Compound  System  Functional  Remark  Shortest Sc–Al bond length between adsorbate and surface [angstrom]  Minimum Sc-Sc bond length between adsorbate and surface [angstrom]  Shortest N–Sc bond length between adsorbate and surface [angstrom]  Intramolecular Sc–C bond length of the adsorbed species [angstrom]  Length of the longest Sc-N bond within the adsorbed species [angstrom]  Length of the longest C-N bond within the adsorbed species [angstrom]
Sc(N(CH3)2)3 adsorbed on Al/Sc-terminated Al3Sc(111) precovered with 3.4 N(CH3)2 per nm²  2.03 nm² cell  rev-vdW-DF2  the layer rearranges into a higher form than its reference, and a lower one may exist; an adsorbed state may be short-lived  2.85  3.49  2.25  2.72  2.27  1.47